| Compound | Case | Functional | Remark | Result |
|---|---|---|---|---|
| Pm-3n V$_3$Sn (110)/Pm-3m RuAl (110) | - | r2SCAN+rVV10 | - | work of separation 5.50 J/m²; shortest distance across 2.24 Å; contact potential -0.97 eV |
| Pm-3m Sc$_3$InN (110)/P6/mmm YCu$_5$ (0001) | - | r2SCAN+rVV10 | - | work of separation 2.75 J/m²; shortest distance across 2.23 Å; contact potential -1.68 eV |
| interfacial S impurity on an carbon lattice site, TiC(111) on 4H-SiC(0001) | 3.05×10¹⁴ per cm² | HSE06 | a lone dopant may differ; an idealized interface; the same calculation in r2SCAN failed its lab check on Si and Ge | segregation energy (from the interior of 4H-SiC) -3.28 eV; segregation energy (from the interior of TiC) 0.18 eV; partition energy (inside TiC less inside 4H-SiC) -3.46 eV; shift of the electron barrier (doped less clean) -0.10 eV |
| Ni (111)/ZrSiO$_4$ (100) stack | - | r2SCAN+rVV10 | this method failed a lab check: a work of adhesion's change between two substrates | work of separation 1.09 J/m²; work of adhesion (at most twice the metal's surface energy) 1.09 J/m²; contact angle 124 degrees |
| Au (111)/CaCO$_3$ (10−14) stack | - | r2SCAN+rVV10 | this method failed a lab check: a work of adhesion's change between two substrates | work of separation 0.52 J/m²; work of adhesion (at most twice the metal's surface energy) 0.52 J/m²; contact angle 125 degrees |
| a-Al$_2$Be$_2$O$_5$/4H-SiC interface | - | r²SCAN | a learned potential made the glass | insulator density 2.587 g/cm³; insulator's optical permittivity 2.564 |
| Pm-3m LaAlO$_3$ (110)/F-43m InP (110) interface | - | r2SCAN+rVV10 with HSE06 band edges | - | valence offset (film less substrate) -2.44 eV; conduction offset (film less substrate) 1.05 eV |
| IrTi gate electrode on a-HfO$_2$ | - | r²SCAN | a learned potential made the glass; this method failed a lab check: effective work function on HfO₂ | effective work function 3.881 eV |
| largely disordered Ni3Sr on amorphous Al2O3 with 7 O/nm² between them | - | r2SCAN with HSE06 band edges | a learned potential made the glass; doubtful | hole barrier 4.668 eV |
| Pt (111)/AlN (11−20) stack | - | r2SCAN+rVV10 | this method failed its lab check | work of separation 2.35 J/m²; work of adhesion (at most twice the metal's surface energy) 2.35 J/m²; contact angle 83 degrees |
| I41/amd Sn(110) on Pmmn Cu3Sn(021) | - | r2SCAN+rVV10 | - | work of separation 1.48 J/m²; shortest distance across 2.58 Å; contact potential 0.03 eV |
| Hf/β-Ga$_2$O$_3$ (100) interface | - | r²SCAN | - | interface energy -3.94 J/m² |
| a-Y$_{0.7}$Tb$_{0.3}$O$_{1.09}$N$_{0.27}$/4H-SiC interface | - | dielectric-dependent PBE0 | a learned potential made the glass; 4f levels left out | calculated insulator gap 3.841 eV |
| Al in place of Ge or Si at the interface of NiSi0.5Ge0.5(010) on Si0.5Ge0.5(001) | 1.62×10¹⁴ per cm² | r²SCAN | the Fermi level reaches a band edge; an idealized interface; this method failed its lab check | electron barrier 0.56 eV; hole barrier 0.04 eV |
| Pm-3m RuAl (100)/F-43m CdTe (100) | - | r2SCAN+rVV10 | this method failed a lab check: work of separation | work of separation 2.76 J/m² |
| P6$_3$/mmc Ru (0001) contact on R3m BaTiO$_3$ (11-20) | - | r2SCAN+rVV10 with HSE06 band edges | this method failed a lab check: a barrier's change between two metals on one substrate | electron barrier 0.26 eV; hole barrier 3.40 eV |
| phosphorene/BiI$_3$ heterobilayer | - | r2SCAN+rVV10 with HSE06 band edges | - | electron barrier from the lower sheet into the upper 0.793 eV |
| crystalline CuNi on amorphous ZrO2 with 4.5 O/nm² between them | - | r2SCAN with HSE06 band edges | a learned potential made the glass; doubtful | hole barrier 2.348 eV |
| amorphous Al0.6Si0.4O1.7 on Si | - | dielectric-dependent PBE0 | a learned potential made the glass; this method failed its lab check | calculated insulator gap 8.141 eV |
| LuRu on amorphous ZrO2 | - | r²SCAN | a learned potential made the glass | work function of the parted electrode 3.270 eV; unrelaxed work of separation 3.935 J/m² |
| C2/c Cu$_6$Sn$_5$ (110)/R-3m Ca$_2$PI (10-11) | - | r2SCAN+rVV10 | this method failed a lab check: work of separation | work of separation 0.94 J/m² |
| Pm-3n W (111)/Fm-3m ZrO$_2$ (111) | - | r2SCAN+rVV10 | this method failed a lab check: work of separation | work of separation 2.79 J/m² |
| crystalline Ta$_3$ZrC$_4$ gate electrode on a-HfO$_2$, interfacial oxygen 7 nm⁻² | - | r2SCAN with HSE06 band edges | a learned potential made the glass; doubtful | hole barrier 4.042 eV |
| R-3 Ba$_2$BiSbO$_6$ (11-20)/Pa-3 PtAs$_2$ (110) interface | - | r2SCAN+rVV10 with HSE06 band edges | - | valence offset (film less substrate) -0.92 eV |